| Formula | Symmetry | Functional | Result |
|---|---|---|---|
| IrCd2K2O6 | C2/m | r2SCAN meta-GGA | effective electron mass in the a direction 0.66 m0; me*[010] 1.9 m0 |
| Fe2V3SbP6O24 | P1 | r2SCAN+U | effective mass of electrons at an angle of 4° to the crystallographic b axis 11 m0 |
| GdTlSe2 | R-3m | r2SCAN+rVV10 | effective mass of conduction electrons within the a–b plane 1.0 m0; me*[001] 3.4 m0 |
| VLa7O7Se5 | Cmcm | r2SCAN meta-GGA | effective electron mass in the a direction 8.2 m0; me*[010] 11 m0 |
| AgYBaS3 | C2/m | r2SCAN+rVV10 | me*[010] 0.34 m0; me*[001] 0.39 m0; electron effective mass m* parallel to the reciprocal axis a* 1.0 m0 |
| FeSn2V3P6O24 | P1 | r2SCAN+U | me* at 8° from [101] 9.4 m0; electron effective mass at 20° from the a axis 46 m0 |
| CmH2I | R-3m | r2SCAN+rVV10 | effective mass of conduction electrons within the a–b plane 2.7 m0; me*[001] 14 m0 |
| RuGdSr2O6 | I4/m | r2SCAN meta-GGA | effective mass of conduction electrons within the a–b plane 0.46 m0 |
| bismuth cuprate | I4/mmm | r2SCAN meta-GGA | effective mass of conduction electrons within the a–b plane 0.53 m0 |
| CuCsSeBr6 | C2 | r2SCAN+rVV10 | me* at 19° from [10−1] 2.4 m0; me*[010] 8.8 m0; me* at 14° from [101] 13 m0 |
| M-type hexaferrite BaM | - | r2SCAN+U | effective mass of conduction electrons within the a–b plane 4.2 m0; me*[001] 3.3 m0 |
| CuAg2P2O7 | C2/c | r2SCAN meta-GGA | me* at 28° from [101] 12 m0; me*[010] 27 m0; me* at 10° from [10−1] 46 m0 |
| lithium aluminum hexafluoride | Pna2_1 | r2SCAN meta-GGA | effective electron mass in the a direction 0.69 m0; me*[001] 0.71 m0; me*[010] 0.71 m0 |
| MnTi4P6O24 | R-3 | r2SCAN+U | effective mass of conduction electrons within the a–b plane 48 m0; me*[001] 24 m0 |
| GaMnSm3S7 | P6_3 | r2SCAN meta-GGA | effective mass of conduction electrons within the a–b plane 4.6 m0; me*[001] 1.3 m0 |
| Hg3TlCl7 | C2/m | r2SCAN+rVV10 | me* at 19° from [10−1] 0.37 m0; me*[010] 1.1 m0; electron effective mass along [101] 1.7 m0 |
| Y(OH)3 | R-3 | r2SCAN meta-GGA | effective mass of conduction electrons within the a–b plane 0.54 m0; me*[001] 0.53 m0 |
| CsIF8 | P4/nmm | r2SCAN meta-GGA | effective mass of conduction electrons within the a–b plane 1.3 m0; me*[001] 1.6 m0 |
| CsRb4KSb2 | P-6m2 | r2SCAN+rVV10 | effective mass of conduction electrons within the a–b plane 0.21 m0; me*[001] 0.14 m0 |
| aluminum orthotantalate | P2_1/c | r2SCAN meta-GGA | me*[001] 0.40 m0; me*[010] 0.87 m0 |
| C10H16CdN6NiO2 | C2/c | r2SCAN+rVV10 | me* at 3° from [101] 5.3 m0; me* at 12° from [10−1] 29 m0 |
| C4H6AuClN2 | P-1 | r2SCAN+rVV10 | me* at 11° from [110] 4.4 m0; me* at 25° from [1−1−1] 5.2 m0; me* at 18° from [1−11] 8.0 m0 |
| HfAg2Cs2S4 | C222 | r2SCAN+rVV10 | effective electron mass in the a direction 0.45 m0; me*[010] 0.53 m0; me*[001] 0.59 m0 |
| Li2RbAsI6 | R-3 | r2SCAN+rVV10 | effective mass of conduction electrons within the a–b plane 2.8 m0; me*[001] 4.0 m0 |
| La2SeS2 | Immm | r2SCAN+rVV10 | effective electron mass in the a direction 0.45 m0; me*[001] 0.86 m0; me*[010] 2.2 m0 |
| C38H32O4Si4 | P-1 | r2SCAN+rVV10 | me* at 24° from [101] 1.4 m0; me* at 14° from [10−1] 2.0 m0; electron effective mass m* along a direction tilted 11° from the reciprocal axis b* 3.8 m0 |
| magnetoplumbite-type lead hexaaluminate | - | r2SCAN meta-GGA | effective mass of conduction electrons within the a–b plane 0.41 m0; me*[001] 32 m0 |
| SiH4Te | Amm2 | r2SCAN+rVV10 | effective electron mass in the a direction 0.39 m0; me*[001] 0.63 m0; me*[010] 0.92 m0 |
| NiSr3TlO6 | C2/c | r2SCAN+U | electron effective mass at 3° from the a axis 2.8 m0; me*[010] 2.9 m0; electron effective mass along a direction 3° from the reciprocal axis c* 43 m0 |
| Fe7Zn2O12 | I4_1/amd | r2SCAN+U | effective mass of conduction electrons within the a–b plane 1.5 m0; me*[001] 1.6 m0 |
| NiReF6 | P-1 | r2SCAN+U+rVV10 | conduction-band effective mass at 12° from the c axis 3.3 m0; effective mass of electrons at an angle of 18° to the crystallographic b axis 9.4 m0 |
| Ta4Ca5O15 | P-3c1 | r2SCAN meta-GGA | effective mass of conduction electrons within the a–b plane 1.9 m0; me*[001] 6.4 m0 |